Simulation summary

PET-OMAD-S (machine-learned potential) predicts that Ca2C in Fm-3m has a longitudinal speed of sound in a polycrystal of 6.046 km/s, a transverse speed of sound in a polycrystal of 3.337 km/s and an elastic Debye temperature of 409.6 K. SCAN gives La2MgSiO6 in R-3 (under biaxial strain of -3.6% in the (0001) plane) (remark: doubtful) a hole mass (harmonic mean over directions) of 1.740 m_e. GGA-PBEsol predicts that AuCd-type PtMo (under biaxial strain of +1.5% in the (001) plane) has a volume of 15.2 Å³/atom. MACE-MPA-0 (machine-learned potential) predicts that CoGe2 in Cmce (+4.5% equibiaxial strain in (100), other strain components zero) has an energy relative to the unstrained cell of 47.77 meV/atom and a mean in-plane stress, positive in tension of 10.13 GPa. r²SCAN predicts that RaO in P63/mmc has a shear modulus (Hill average) of 26.29 GPa, a Young's modulus (Hill average) of 69.80 GPa, an energy relative to the rocksalt structure of 5.32 meV/atom, a Poisson's ratio (Hill average) of 0.327 and a longitudinal speed of sound in a polycrystal of 3.401 km/s. PBEsol+DMFT gives Al3Cu2NiZrSc2 in Amm2 (under biaxial strain of +0.75% in the (100) plane) a largest lasting moment of a d shell in the paramagnet of 0.021 μB, a largest instantaneous moment of a d shell of 0.957 μB and a mass enhancement of the quasiparticles of 1.017. r²SCAN predicts that MnAl2Mg2S6 in C2/m has a lattice constant a of 6.132 Å, a lattice constant b of 10.81 Å, a lattice constant c of 6.281 Å, a density of 2.956 g/cm³, a mean distance to the nearest neighbour of 2.435 Å and a β of the conventional cell of 109.2 °. r²SCAN gives Sb3Ga4P6As in R3m a density of 4.185 g/cm³, a mean distance to the nearest neighbour of 2.441 Å, a lattice constant a of 3.853 Å, a lattice constant c of 83.78 Å and a mean distance from the Sb site to its 4 nearest neighbours of 2.879 Å. MACE-MPA-0 (machine-learned potential) predicts that MnAgI4 in C2 (remark: not the ground state) has an elastic Debye temperature of 79.42 K. r²SCAN gives CuPt7 in Fm-3m (+3% equibiaxial strain in (001), other strain components zero) a density of states within about 0.2 eV of the Fermi level of 1.324 states/eV per atom, an energy relative to the unstrained cell of 42.11 meV/atom and a mean in-plane stress, positive in tension of 13.89 GPa. rev-vdW-DF2 predicts that GaBr2I in C2/m (at 2 GPa) has a mean electron mass of 0.40 m_e. r²SCAN predicts that Ta2CaK2O7 in I4/mmm has an energy of formation of -2.97 eV/atom.